DFT results

HSE run on Pd3ZnIn2 (P4/mmm), (101) face, 9.0 Å slab finished: calculated electronic band gap = 0.0 eV
r²SCAN+D3(BJ) run on VSnSe4 (C2/m), 2D sheet, 1-layer finished: DOS near EF (about ±0.2 eV) = 0.329 states/eV per atom, spin polarization near the Fermi level = 68.48 %, largest atomic spin magnetic moment = 1.364 μ_B
PET-OMat-S (machine-learned potential) run on MnCo2Fe3 (P-3m1) finished: volume = 11 Å^3/atom
HSE run on Au8CuIn2 (Immm), (001) surface, 5.9 Å film (remark: doubtful: it includes the strain energy of another functional's geometry) finished: surface energy per unit area = 0.8 J/m2
MACE-MPA-0 (machine-learned potential) run on CaMgF4 (C2/c), (001) face, 7.8 Å slab finished: surface energy per unit area = 0.6 J/m2
r²SCAN+SOC run on ordered Ga0.5Al0.5P (C2), Pb(Al) (site 2 of 3), 1/9 substitution (remark: doubtful: it includes the strain energy of another functional's geometry) finished: substitution energy = 3.0 eV
HSE run on YC (C2/m), (010) surface, 5.2 Å film (remark: doubtful: it includes the strain energy of another functional's geometry) finished: surface energy per unit area = 1.4 J/m2
r²SCAN+SOC run on CaHf4S8 (R-3m), V(S) (q = 0) (3-fold site), supercell of 26 atoms finished: DOS near EF (about ±0.4 eV) = 0.406 states/eV per atom
r²SCAN+rVV10 run on orthorhombic barium metasilicate, vanadium on the silicon site, 1/8 substitution finished: calculated energy gap between occupied and unoccupied states = 1.372 eV
HSE run on antiperovskite Sc3InN, Be(In), 1/8 substitution finished: DOS near EF (about ±0.4 eV) = 0.361 states/eV per atom
DFT-LDA run on Ti4MoBi (C2/m), (010) face, 3.4 Å slab finished: electron work function = 3.7 eV
r²SCAN+D3(BJ) run on CuAgC8N6 (Cm) (remark: doubtful: it relaxed to a cell whose proportions differ from the given one's by over 8%) finished: electron band mass = 3.97 mₑ
GGA-PBEsol run on Heusler MnCo2Ge, Sb(Co), 1/16 substitution finished: DOS near EF (about ±0.4 eV) = 0.470 states/eV per atom, spin polarization near the Fermi level = 18.34 %, net spin magnetization integrated over the cell = 41.73 μ_B, largest atomic spin magnetic moment = 3.131 μ_B
TM run on Si3GeSn2 (P3m1), Pb(Si) (site 5 of 6), 1/18 substitution (remark: doubtful: it includes the strain energy of another functional's geometry) finished: substitution energy = 1.1 eV
r²SCAN run on Ir2CoAl (P3m1), (11-20) face, 4.1 Å slab finished: net spin moment = 0.6 μB/atom
GGA-PBEsol run on Cd3AsI3 (Pm), V(As) (q = 0), supercell of 28 atoms finished: calculated largest Eg near the Fermi energy = 0.976 eV, calculated energy gap between occupied and unoccupied states = 0.000 eV
r²SCAN+D3(BJ) run on sodium copper trifluoride (Pnma), (100) face, 11.1 Å slab (remark: doubtful: it includes the strain energy of another functional's geometry) finished: surface energy per unit area = 0.5 J/m2
r²SCAN run on LaAuS2 (Pbcm), S(i) (q = 0), 32-atom supercell, referenced to the pure elements finished: formation enthalpy = 1.3 eV
HSE run on CaMgLa2 (P4mm) finished: DOS near EF (about ±0.2 eV) = 0.993 states/eV per atom, average vF = 3.603 10⁵ m/s
r²SCAN+SOC run on Ca2Au2Al (C2/c), (100) face, 19.7 Å slab (remark: doubtful: it includes the strain energy of another functional's geometry) finished: surface energy per unit area = 0.7 J/m2
PET-MAD-S 1.6 (machine-learned potential) run on Pd3Se (Cmcm) finished: volume = 17 Å^3/atom
GGA-PBEsol run on Cr4Ga (I4/m), (110) face, 9.0 Å slab finished: surface energy per unit area = 3.6 J/m2
DFT-LDA run on MgNiN (P42/mmc), Sn(Mg), 1/8 substitution (remark: doubtful: it includes the strain energy of another functional's geometry) finished: substitution energy = 2.6 eV
HSE run on InSbSe3, Pb(In) in a sheet, 14.3% Pb-doped (remark: doubtful) finished: EA = 5.5 eV